Computed values

[r2SCAN meta-GGA] Sc-Zr-Zn compound Sc₂Zr₃Zn₂ (R3m): lattice constant a = 4.823 Å, lattice constant c = 21.58 Å
[r2SCAN meta-GGA] Ca-Au-Ag compound CaAu₁₀Ag₂ (P1̄), Mg_Ag, 1 in every 4 substituted: lattice constant a = 5.629 Å, lattice constant b = 7.136 Å, lattice constant c = 7.272 Å, mean distance from the doped site to its 10 nearest neighbours = 2.763 Å, change in volume per atom = -0.251 %